At the r2SCAN level, LuNi2RhB2 [Imma] shows a magnetic moment of 0.00 μB per atom.
At the r2SCANh level, ZnInBS4 [I-4] shows a volume of 20.4 Å³ per atom.